OFR2 gives MoCo4Al5 (P4/mmm) a formation energy of -0.49 eV per atom.

hybrid DFT (HSE06) predicts that KAg3ZrSe2S2 (Cmm2) (+1% isotropic strain within the (001) plane) has a volume of 29.3 Å³ per atom.

DFT (r2SCAN) gives Pd2CrTe4 (C2/m) (spins parallel) (remark: doubtful) a magnetic moment of 0.41 μB per atom.

DFT (LDA) gives Li6AsBi (P-6m2) a lowest optical phonon at the zone centre (negative if imaginary) of 60.14 cm⁻¹.

N12 predicts that MgZrO3 (R-3c) has a volume of 11.7 Å³ per atom.

PET-MAD-S 1.6 (machine-learned potential) gives Mg2Ge2BiSb3 (C2) a formation energy of -0.08 eV per atom.

SevenNet-l3i5 (machine-learned potential) predicts that α-NiMoO4 (C2/m) (+2.4% biaxial strain in the (100) plane) has a volume of 13.1 Å³ per atom.

DFT (r2SCAN) predicts that In7Te (Fm-3m) (-0.75% uniaxial strain along [110]) (remark: doubtful: the k-mesh, or the interpolation on it, may be too coarse) has a volume of 27.7 Å³ per atom.